DFT results

a-InGaZnO4 (low density, 4.75 g/cc), O atom (bonded to 1 In and 2 Zn; 3.46 Å from the defect) at interstitial H (charge +1; as a hydroxyl; nearest metals In at 2.7 Å, In at 2.8 Å, Zn at 2.9 Å, In at 3.2 Å and In at 3.6 Å); r²SCAN (remark: such values missed their lab check; a learned potential made the glass; includes a lasting rearrangement of the glass); ¹⁷O quadrupole coupling constant (C_Q): 5.66 MHz; quadrupolar asymmetry: 0.10